- Ga1 Pd3 (Pm-3m): MACE-MPA-0 (machine-learned potential) volume 15.3 Å³/atom